Formula; Space group; System; Functional; Remark; Result
wurtzite GaN; P63mc; interstitial N next to interstitial N, charge 0, C1 symmetry; r2SCAN meta-GGA; -; "shortest N–N bond length at the defect 1.236 Å; net spin magnetic moment 0 μ_B"
Cl-terminated Ge(001)-(2×1); -; "reaction PH3(g) + Cl* → PH2* + HCl(g) (exchange with a surface group; the two bonds swap partners) at a surface Ge atom, 2.56 nm² cell"; transition-state theory on RPBE//r2SCAN+rVV10; not checked against measurements; "log10(rate/s⁻¹) per free site from the gas at 1 Torr, 300 °C -8.9; log10(rate/s⁻¹) per free site from the gas at 1 Torr, 400 °C -7.2; log10(rate/s⁻¹) per free site from the gas at 1 Torr, 500 °C -5.9"
aqueous cleavage of the Si-O bond of Si(OH)3-OGe(OH)3 (a cluster model of SiGe's oxide) by HF2⁻ with NH4⁺; -; 3 further explicit waters, etchant at 1 mol/L, its parts already together, associative path; LC-ωPBE-D3(BJ)/SMD//B3LYP-D4; this method missed its lab check; "maximum Gibbs energy rise from the reactants or any minimum to a later transition state at 25 °C 47.4 kJ mol⁻¹; decadic logarithm of the Eyring–Polanyi rate per bond in s⁻¹ at 25 °C with the pre-formed etchant complex at 1 mol dm⁻³ 4.5"
amorphous Ga-Zn-O with Ga:Zn = 1:2; -; "Zn atom (bonded to 4 O; to 5 O without the defect; 3.68 Å from the defect) at an O vacancy holding one H (charge -1; as H on metal; the missing O was bonded to 1 Ga and 3 Zn; nearest metals Ga at 1.8 Å, Zn at 2.1 Å, Zn at 2.2 Å, Zn at 2.8 Å and Zn at 3.2 Å)"; LAK on r2SCAN geometries; "such values missed their lab check; a learned potential made the glass; metals trap two of the electrons, and in HSE06 such forms are almost never as stable as charge +1"; ⁶⁷Zn quadrupole coupling C_Q (eQV_zz/h) -14.1 MHz
alpha-As2Te3; -; Au interstitial, with chemical potentials relative to the elements of 0 eV for Au; r2SCAN+rVV10 with HSE06 band edges; "a lower state may be missing; the defect may not keep this charge in a larger cell; not checked against measurements"; "formation energy at the VBM for charge state +4 0.75 eV; formation energy at the VBM for charge state +2 0.55 eV"
beta-Ga2O3; C2/m; defect pair of Li incorporated on the Ga sublattice and the H interstitial, on the Ga site with 4 O neighbours at a mean 1.84 Å, net spin 1 μB at charge 0 and 0 μB at charge -1; HSE06 hybrid DFT; such values missed their lab check; emission bandwidth at 0 K for electron capture by a center of charge 0 0.62 eV
Bi at an Ti site in a-TiSi; -; mean over sites; r2SCAN meta-GGA; "not checked against measurements; a learned potential made the glass; some hops differ from the host atom's; sites were chosen for an easy hop of the host's atom"; E_b(solute–V_Ti), neighbouring pair, positive for attraction 0.17 eV
AlN; -; defect pair of Ca incorporated on the Al sublattice and a N vacancy, in its lowest form at each charge; HSE06 hybrid DFT; not checked against measurements; "defect level E(+1/0) − E_v, hydrostatic strain with ΔV/V₀ = -1.5% 1.691 eV; defect level E(+1/0) − E_v, hydrostatic strain with ΔV/V₀ = +1.5% 1.790 eV; defect level E(+1/0) − E_v, (001) biaxial strain of -2% 1.776 eV; defect level E(+1/0) − E_v, (001) biaxial strain of +2% 1.708 eV; thermodynamic transition level (+1/0) relative to the valence band maximum, uniaxial stress along [100] giving -1% strain, energetically preferred orientation 1.743 eV; thermodynamic transition level (+1/0) relative to the valence band maximum, uniaxial stress along [100] giving +1% strain, energetically preferred orientation 1.728 eV"
ZrF3/D0_23-ZrAl3(110) (Al-terminated); -; -; r2SCAN+rVV10//rev-vdW-DF2; the same calculation in rev-vdW-DF2 missed its lab check; "surface binding energy of the adsorbate, E_b (negative if bound) -2.97 eV; formation energy relative to Zr(s), HF(g) and H2(g) -6.42 eV"
TaSi2; P6_222; free-standing wire, 0.83 nm across and running along [2-1-10],, 18 atoms per repeat, as Ta6Si12, 300 K, current along the wire; PBEsol on rescaled r2SCAN geometries; "not checked against measurements; partly reconstructed from the ideal cut"; "ballistic Landauer conductance 3.23 G₀; area-normalized ballistic conductance 0.463 ×10¹⁵ S/m²; ballistic G/A as a fraction of the bulk value 1.24; conductivity ratio σ/σ_bulk assuming equal, constant relaxation times 1.33"
an O vacancy holding one H in amorphous In-Ga-Zn oxide (In:Ga:Zn = 3:1:2); -; mean over sites; HISS + transition-state theory with r2SCAN prefactors; "a learned potential made the glass; not checked against measurements; in r2SCAN it would probably ionise first at some sites"; "log10(k/s⁻¹) of the lowest-barrier metal-to-metal H hop at 100 °C, q = +1 -8.7; log10(k/s⁻¹) of the lowest-barrier metal-to-metal H hop at 250 °C, q = +1 -2.6; log10(k/s⁻¹) of the lowest-barrier metal-to-metal H hop at 400 °C, q = +1 0.8"
WSe2 in the monolayer limit; -; one impact of a neutral 5 eV O atom, incident along the normal, on a line that passes 0.51 Å from Se at the top and 1.48 Å from W 1.7 Å below the top, slab at 0 K, at the moment of the greatest force on the projectile; PBEsol on r2SCAN geometries; "not checked against measurements; one trajectory, not a mean"; potential energy referenced to the undisturbed surface and a distant projectile 3.04 eV
Ta2O5 (amorphous, 4.7 surface OH per nm²); -; "O atom (in C3H8AlO2; bonded to H and Al) of the adsorbed product of the step O-AlMe(OiPr)* + H2O → O-Al(OH)(OiPr)* + CH4 (earlier: AlMe2(OiPr) monomer binds at O-H and loses Me as CH4), coverage 0.79 per nm²"; r2SCAN+rVV10; "one small patch, and a learned potential made the glass; the surface is metastable, as it has a lower form; the product may have lower forms"; "length of the O–H bond 0.96 Å; length of the O–Al bond 1.72 Å; height along the surface normal, measured from the adsorbate-free slab's topmost heavy atom -0.1 Å"
hydroxylated wurtzite ZnO(10-10) with 3.0 terminal OH, 3.0 bridging OH and 3.0 H2O per nm²; -; "Si atom (in C4H12NSi; bonded to 2 H and N, and to O of the surface) of the adsorbed product of the step O-H* + SiH2(NEt2)2 → O-SiH2(NEt2)* + HNEt2, coverage 0.75 per nm²"; r2SCAN on r2SCAN+rVV10 geometries; the product may have lower forms; "ground-state QTAIM charge of Si 2.89 e; net Bader charge of the core-ionized silicon atom, core-hole charge included 2.50 e; number of electrons gained by the adsorbate on core-hole formation from Bader analysis, which overestimates the charge transfer 0.27"
a Si dangling bond (backed by two Si and one O) near the interface of HfO2 on Si(001); -; 0.6 Å into the Si from interface 2, the lower (001) face of Si against HfO2, total charge 0, reaction: Si-H + HF → Si-F + H2; HISS; "one path at one site in one model; not checked against measurements"; "initial state (IS) energy with the noninteracting neutral passivated defect and HF gas molecule as the reference 0.10 eV; energy at the top of the reaction barrier, taking the isolated uncharged passivated site plus HF in vacuum as zero 1.32 eV; final-state energy E_FS measured from the neutral passivated site and gas-phase HF at infinite separation -1.16 eV; reaction energy from isolated reactants to isolated products -1.22 eV"
reaction of Al(C2H5)3 with CH3SH to form Al(C2H5)2(CH3S) and C2H6 in the gas phase; -; -; ωB97X-D3(BJ); -; "length of the newly formed Al–S bond in the first product 2.18 Å; Mayer's bond order for the new aluminum-sulfur bond in the first-listed product 1.21; first product's Hirshfeld charge on aluminum 0.51 e; length of the new hydrogen–carbon bond in the second reaction product 1.10 Å; Mayer bond order (MBO) of the newly formed H–C bond in the second product 0.98"